DFT results

1. monoclinic HfO2, interstitial tungsten (W_i), charge +3, spin 1/2, about C1 symmetry, nucleus: Hf with 7 O at 2.07 to 2.21 Å, 2.85 Å from the atom with the most spin: r²SCAN on HSE06 geometries (remark: hardly checked against measurements for such a metal; the isotropic part lacks core polarization) isotropic component of the ¹⁷⁷Hf hyperfine tensor -2.97 MHz, ¹⁷⁷Hf anisotropic hyperfine parameter b (A∥ = a + 2b) 4.19 MHz
2. pyrrole adsorbed on hydroxylated α-Al2O3(0001), with 15.3 bridging OH per nm², coverage 0.73 per nm², intact: r²SCAN+rVV10 closest H···O hydrogen-bonding contact, adsorbate N-H as donor 1.79 Å, maximum change in N–H bond length upon adsorption 0.024 Å
3. free-standing (112)-oriented anatase TiO2 film (I41/amd, 6 cation layers thick), with 3 H2O taken up on each face per 29 Å² cell: r²SCAN+rVV10 (remark: not checked against measurements; these methods wrongly put other TiO2 phases below rutile) 0 K formation energy E_f relative to bulk rutile (P42/mnm) and H2O(g) -207.2 meV per cation, bulk energy of the corresponding polymorph with respect to rutile (P42/mnm) -4.3 meV per cation
4. tetragonal BaTiO3 in P4mm, W on Ti's site: hybrid DFT (HSE06) (remark: the perfect host is probably unstable at 0 K) nearest-neighbour W–O distance, charge state +2 1.83 Å, off-center distance of the W dopant, charge state +2 0.09 Å, nearest-neighbour W–O distance, charge state +1 1.88 Å, off-center distance of the W dopant, charge state +1 0.15 Å
5. bare C54-phase TiSi2(001), MoO2Cl2 adsorbed on a full inhibitor layer of butanal (bound by butanal → C4H7O* + H*; 3.8 per nm²), 1.57 nm² cell: r²SCAN+rVV10 (remark: not checked against measurements; includes a rearrangement of the surface; other bonds change too; the reference layer relaxed to a lower form; the slab has a lower form) adsorption energy for molecular (undissociated) adsorption, negative if favourable -2.07 eV
6. reaction CoCp(CO)* → Co(CO)* + (Cp)* on Co(0001): optB88-vdW//rev-vdW-DF2 (remark: this method puts whole depositions too far uphill) reaction energy relative to isolated adsorbed species, without coadsorbate interactions 0.49 eV
7. bare a-InGaZnO4, O atom (bonded to Ru, and to In of the surface) of intact adsorbed RuO4, coverage 0.86 per nm²: r²SCAN on r²SCAN+rVV10 geometries (remark: one small patch, and a learned potential made the glass) Q_Bader of O (ground state) -0.77 e
8. all-amorphous ZrO2-on-Al2O3 stack, O atom (bonded to 2 Al at 1.86 to 1.92 Å and 2 Zr at 2.16 to 2.25 Å; 0.2 Å into the amorphous ZrO2 from the interface) in a stack: r²SCAN ΔSCF on HSE06 geometries (remark: atoms' shifts narrowly missed their lab check; one small model of the interface) O 1s BE shift (reference: mean peak position inside the amorphous ZrO2 film) 1.36 eV
9. rock salt GaN with compensating vacancies on 4.17% of the cation sites and compensating vacancies on 4.17% of the N sites, stress-free, Ga46N46 cell: HSE06 on r²SCAN+rVV10 geometries (remark: this method missed its lab check) calculated VBM–CBM gap (counting any defect levels) 2.4 eV
10. gas-phase dissociative electron attachment e⁻ + GeH2MeCl → GeH2Cl + CH3⁻: CCSD(T)//ωB97X-D3(BJ) (remark: not checked against measurements) 0 K thermochemical threshold energy 3.36 eV
11. gaseous GeMe(OMe)3, name: trimethoxy(methyl)germane: binary-encounter-Bethe (BEB) theory on Hartree-Fock orbitals with an ωB97M-V threshold (remark: not checked against measurements) total EI cross section (70 eV) 17.9 Å², total EI cross section (100 eV) 17.9 Å², total EI cross section (200 eV) 14.7 Å², total EI cross section (500 eV) 8.87 Å², total EI cross section (1000 eV) 5.43 Å²
12. diamond cubic Si in Fd-3m, Al on Si's site next to interstitial Cr, charge +1, spin 2, about Cs symmetry, nucleus: Si with 4 Si at 2.33 to 2.42 Å and 1 Cr at 2.53 Å, 2.53 Å from the atom with the most spin, mean of 2 alike: PBEsol on HSE06 geometries (remark: the isotropic part lacks core polarization) ²⁹Si Fermi contact term 5.21 MHz, A_dip(²⁹Si) (A∥ = A_iso + 2A_dip) 1.17 MHz